Q: What does GAM give for the (110) surface of MgTiIrGa [F-43m] (15.3 Å film)?
A: The E_vac − EF is 3.84 eV.

Task: estimate the BEEF-vdW result for the (100) orthorhombic TiCo₅ surface [Cmmm] (thickness t = 3.5 Å) (remark: doubtful).
Answer: E_vac − EF 4.37 eV

Q: What does HISS give for a film with its surfaces parallel to the (100) planes of V₄N₃ (thickness: approx. 8 Å) (remark: doubtful: this k-mesh is coarse for a metal)?
A: The E_vac − EF is 3.18 eV.

Task: estimate the DFT (LDA) result for a two-dimensional structure of Sn₃Se₄.
Answer: E_vac − EF 5.38 eV